{"formula": "(110)-oriented orthorhombic Co2Ni3As2 surface", "sg": "Ibam", "case": "10.0 Å thick film", "xc": "DFT-LDA", "DOS within ~0.2 eV of E_F [states/eV per atom]": 1.022}
{"formula": "Zr4Zn2S", "sg": "C2/m", "xc": "DFT-LDA", "DOS within ~0.2 eV of E_F [states/eV per atom]": 0.923}
{"formula": "(110)-oriented tetragonal CoPt5Ni4 surface", "sg": "P4/mmm", "case": "7.6 Å thick film", "xc": "DFT (PBEsol)", "DOS within ~0.2 eV of E_F [states/eV per atom]": 1.494, "spin polarization around the Fermi energy [%]": -48.49, "highest spin magnetic moment among all atomic sites [Bohr magnetons]": 2.033}
{"formula": "monoclinic TiSnSe2Te2", "sg": "P2/m", "xc": "r²SCAN+rVV10", "DOS within ~0.2 eV of E_F [states/eV per atom]": 0.323}
{"formula": "(010)-oriented orthorhombic Au6Ag2Ge surface", "sg": "Cmmm", "case": "7.0 Å thick film", "xc": "r²SCAN+SOC", "DOS within ~0.2 eV of E_F [states/eV per atom]": 0.371}
{"formula": "Cd4SSe3", "sg": "C2/m", "case": "(010) surface, 5.9 Å film", "xc": "DFT-LDA", "DOS within ~0.2 eV of E_F [states/eV per atom]": 0.410}
{"formula": "orthorhombic Ca2Pd2Ag", "sg": "Immm", "xc": "DFT (PBEsol)", "DOS within ~0.2 eV of E_F [states/eV per atom]": 0.331}
{"formula": "hexagonal Zr6SiSb2", "sg": "P-62m", "xc": "optPBE-vdW", "DOS within ~0.2 eV of E_F [states/eV per atom]": 0.447}
{"formula": "(110)-oriented tetragonal Hf4Pd surface", "sg": "I4/mmm", "case": "9.0 Å thick film", "xc": "DFT (PBEsol)", "DOS within ~0.2 eV of E_F [states/eV per atom]": 1.123}
{"formula": "(11-20)-oriented hexagonal YTaN2 surface", "sg": "P6_3/mmc", "case": "6.3 Å thick film", "xc": "r2SCAN meta-GGA", "DOS within ~0.2 eV of E_F [states/eV per atom]": 0.380}
{"formula": "(11-20)-oriented hexagonal Co2AgAl surface", "sg": "P-6m2", "case": "4.0 Å thick film", "xc": "HSE06 hybrid DFT", "remark": "doubtful: the run may have ended in a false, metastable or unconverged electronic or spin state", "DOS within ~0.2 eV of E_F [states/eV per atom]": 0.231, "spin polarization around the Fermi energy [%]": 56.79, "highest spin magnetic moment among all atomic sites [Bohr magnetons]": 2.046}
{"formula": "(010)-oriented orthorhombic Pd4Au3 surface", "sg": "Immm", "case": "5.9 Å thick film", "xc": "DFT (PBEsol)", "DOS within ~0.2 eV of E_F [states/eV per atom]": 1.321}
{"formula": "tetragonal Zr2VSi2", "sg": "P4/mbm", "xc": "DFT (PBEsol)", "DOS within ~0.2 eV of E_F [states/eV per atom]": 0.576}
{"formula": "(110)-oriented tetragonal Ta8Nb surface", "sg": "I4/mmm", "case": "20.9 Å thick film", "xc": "DFT (PBEsol)", "DOS within ~0.2 eV of E_F [states/eV per atom]": 1.357}
{"formula": "tetragonal LaAg2Al2", "sg": "I4/mmm", "xc": "DFT (PBEsol)", "DOS within ~0.2 eV of E_F [states/eV per atom]": 0.640, "VRH shear modulus G [GPa]": 30.92, "E_VRH [GPa]": 82.66, "elastic constant C11 [GPa]": 129.6, "elastic constant C12 [GPa]": 45.60, "elastic constant C13 [GPa]": 74.41}
{"formula": "(101)-oriented tetragonal Ag3Te2 surface", "sg": "P-42_1m", "case": "8.3 Å thick film", "xc": "HSE06 hybrid DFT", "DOS within ~0.2 eV of E_F [states/eV per atom]": 0.441}